Computed values

Crystal; Symmetry; Functional; Energy of formation [eV per atom]
CaGeN2; Pna21; DFT-LDA; -0.9
Cs2Nb3ReO12; R3; r2SCAN meta-GGA; -2.6